| Crystal | Symmetry | Functional | Modulus of rigidity (G) [GPa] | E [GPa] |
|---|---|---|---|---|
| GdPt2 | Fd-3m | DFT (PBE) | 73 | 189 |